* TiAl3 [I4/mmm], interstitial C (C_i) diffusion: r²SCAN (remark: not checked against measurements) migration barrier for diffusion within the (001) plane (without zero-point energy) 2.20 eV, migration barrier for diffusion within the (001) plane (with zero-point energy) 2.16 eV